rev-vdW-DF2 predicts that a bilayer of GaSe-type GaInS2 (S-Ga-In-S from the bottom) on HfSe2 in AbC AbbA stacking (site letters run upward, cations lowercase and anions uppercase, layers constrained to equal in-plane lattice constants) (remark: not checked against measurements) has an electrostatic potential of the top vacuum region relative to the bottom one of -334.7 mV, a rigid-layer shear mode frequency of 16.6 cm^-1 and an interlayer breathing mode of rigid layers of 28.1 cm^-1.

LAK on r2SCAN geometries gives an O atom (bonded to 1 In, 1 Ga and 2 Zn; 2.88 Å from the defect) at an O vacancy holding two H (charge +2; as one H on metal and a hydroxyl; the missing O was bonded to 1 In, 1 Ga and 2 Zn; nearest metals Zn at 2.0 Å, Zn at 2.0 Å, In at 2.2 Å, Ga at 2.4 Å and Zn at 3.4 Å) in amorphous In-Ga-Zn oxide (In:Ga:Zn = 1:1:2) (remark: such values missed their lab check; a learned potential made the glass) a ¹⁷O quadrupole coupling C_Q (eQV_zz/h) of -2.63 MHz.

LAK on r2SCAN geometries predicts that an In atom (bonded to 5 O; 3.92 Å from the defect) at an O vacancy (charge +2; the missing O was bonded to 2 In and 2 Zn; nearest metals Zn at 2.1 Å, In at 2.2 Å, In at 2.6 Å, Zn at 2.8 Å and Zn at 3.1 Å) in a-In–Ga–Zn–O with cation ratio In:Ga:Zn = 5:1:6 (remark: such values missed their lab check, which had only other elements; a learned potential made the glass) has a ¹¹⁵In NMR quadrupolar coupling parameter C_Q of -120 MHz.

ωB97X-D3(BJ) predicts that the reactant complex of the gas-phase abstraction Ni(acac)2 + NH2 → Ni(CH3C(O)CHC(CH2)O)(acac) + NH3 (quartet; acac: acetylacetonate) (remark: a ground state's spin is unsure) has a molar entropy at 298 K and 1 bar referenced to the isolated reactants of -144.6 J/(mol K).

r2SCAN+rVV10 on rev-vdW-DF2 geometries gives an ordered monolayer of the phosphonic acid C2H7O3P (R-PO(OH)2 → RPO3H* + H*, R = ethyl, H* on a surface anion) on clean rutile SnO2 (110) surface (Γ = 2.33 molecules nm⁻², 1/cell) (remark: this kind of calculation missed its lab check; sensitive to the slab's thickness; such changes were mostly too negative; protons moved, so the layer isn't quite the equation's product) a ΔWF upon coating (vacuum-level offset, band bending not included) of -1.41 eV.

r2SCAN meta-GGA gives an O atom (bonded to 3 Ga; 3.12 Å from the defect) at an O vacancy (charge 0; the missing O was bonded to 1 In and 2 Ga; nearest metals Ga at 1.5 Å, In at 1.6 Å, Ga at 2.6 Å, Ga at 3.3 Å and In at 3.4 Å) in amorphous In-Ga oxide (In:Ga = 1:1) (remark: not checked against measurements; a learned potential made the glass; with the core hole its sign may differ) an O 1s XPS binding energy shift (initial-state approximation) referenced to the mean of all O sites in the defect-free film of 0.05 eV and an O 1s binding energy shift without final-state effects, relative to the same atom in the absence of the defect of 0.03 eV.

PBEsol on r2SCAN geometries gives the point defect Os_Si in Si2Ta [P6222] (remark: not checked against measurements) a solution energy of Os relative to bulk Os and bulk Si of 2.12 eV.

r2SCAN ΔSCF predicts that Ga_Si–F_C in 4H-CSi [P63mc] (4H polytype, charge +2, on the Si site with 4 C at 1.89 to 1.90 Å and the C site with 4 Si at 1.89 Å, atom: C with 3 Si at 1.85 to 1.88 Å and 1 Ga at 1.93 Å, 1.9 Å from the defect) (remark: such values missed their lab check) has a C 1s core-level shift relative to the same site in the perfect crystal of 0.45 eV, a C 1s core-level binding energy shift relative to the average over C sites in the perfect crystal of 0.47 eV, a C 1s initial-state CLS vs. the equivalent site in defect-free bulk of 0.53 eV and a final-state contribution to the C 1s core-level shift relative to the same site in the perfect crystal of -0.08 eV.

HSE06 on r2SCAN geometries gives substitutional Ag on the Ge site at the 30° Shockley partial dislocation in Ge [Fd-3m] (Burgers vector 1/6⟨112⟩, line along ⟨110⟩, glide plane (111), core structure: glide set, with its core atoms paired along the line, one defect per 16.1 Å of line) (remark: the same calculation in r2SCAN missed its lab check in Si; an electronic state is unsure) a defect–dislocation binding energy at EF = EV + 0.11 eV, positive for attraction of 1.34 eV and a defect–dislocation binding energy at EF = EV + 0.61 eV, positive for attraction of 1.36 eV.

PBE0-D3(BJ)//ωB97X-D3(BJ) predicts that the reactant adduct in the vapor-phase protolysis step AlH(CH3)F + HF → AlHF2 + CH4 (in the singlet electronic state) (remark: not checked against measurements) has an enthalpy at 298 K with respect to the infinitely separated reactants of -47.4 kJ/mol.

DD-RSH-CAM gives the point defect B_i in AlGa3P4 [P-43m] (alloy with ordered site occupancies) (remark: a lower state may be missing; this method missed its lab check) a (+/3+) level relative to the valence band maximum of 0.33 eV and a (+/3+) level's depth below the conduction band minimum of 2.04 eV.

HISS predicts that a regular Si-Si bond with added OH near the interface of SiO2 on Si0.75Ge0.25(001) strained to Si (depth in Si0.75Ge0.25 = 1.6 Å, relative to interface 1) (remark: one site in one model; a lower structure may be missing; not checked against measurements) has a reaction energy for passivation exchanging atoms with gas-phase O2 and H2, Fermi level at mid-gap of Si0.75Ge0.25, exothermic negative of -2.93 eV and a H2O-based passivation reaction energy with 1/2 H2 by-product (negative if exothermic), Fermi energy at mid-gap of Si0.75Ge0.25 of -0.17 eV.

r2SCAN+rVV10 predicts that a lone H ad-atom on Pd(111) (remark: this method missed its lab check on barriers; the slab's magnetism may be an artefact) has a hopping barrier along the easiest diffusion direction of 0.156 eV.

ωB97M-V//ωB97X-D3(BJ) gives the gas-phase abstraction Al(CH3)3 + Br → Al(CH2)(CH3)2 + HBr a ΔH of reaction at 298 K of 52.4 kJ/mol, a molar Gibbs energy change on reaction at 100 °C and a pressure of 1 bar of 40.1 kJ/mol, a molar Gibbs energy change on reaction at 200 °C and a pressure of 1 bar of 36.2 kJ/mol, a molar Gibbs energy change on reaction at 300 °C and a pressure of 1 bar of 32.1 kJ/mol and a molar Gibbs energy change on reaction at 400 °C and a pressure of 1 bar of 28.0 kJ/mol.

r2SCAN meta-GGA predicts that a Zn atom (bonded to 4 O; 3.56 Å from the defect) at an O vacancy (charge +2; the missing O was bonded to 4 In; nearest metals In at 1.8 Å, In at 2.4 Å, In at 2.9 Å, In at 3.0 Å and Zn at 3.2 Å) in non-crystalline In-Zn oxide of metal composition In:Zn = 5:1 (remark: such values missed their lab check; a learned potential made the glass) has a C_Q(⁶⁷Zn) of 12.7 MHz and a quadrupolar asymmetry parameter ηQ of 0.81.

PBEsol + harmonic transition-state theory on rescaled r2SCAN geometries and vibrations predicts that chlorine interstitial migration in Nb [Im-3m] (HCl/H2 atmosphere at 1 bar per gas, treated as a dilute solid solution with no compound precipitation) (remark: not checked against measurements) has a common logarithm of the permeability coefficient in atoms per metre per second at 100 °C of -21.8, a common logarithm of the permeability coefficient in atoms per metre per second at 400 °C of -4.5 and a common logarithm of the permeability coefficient in atoms per metre per second at 800 °C of 3.6.